Calculated properties

[RPBE//rev-vdW-DF2] Langmuir–Hinshelwood step Ir(CH2CHCH2)3* + O* → Ir(CH2CHCH2)2* + CH2CH(CH2)O* on the (111) surface of Ir precovered with 5.0 O per nm², 1.61 nm² cell (remark: a lower path may have been missed; only an estimate, as no saddle converged): activation barrier from the separately adsorbed reactants = 2.00 eV
[RPBE//rev-vdW-DF2] the reaction CHCHCHCHCC* + O* → CCHCHCHCC* + OH* on Rh(100): activation barrier from the separately adsorbed reactants = 0.89 eV